| Formula | Symmetry | System | Functional | Total spin magnetic moment of the cell [μ_B] | Largest single-site spin moment (m_max) [μ_B] |
|---|---|---|---|---|---|
| HfZrTi2O8 | Pmm2 | In replacing Ti (site 1 of 2), sublattice concentration 1/4 | r²SCAN | 0.999 | 0.618 |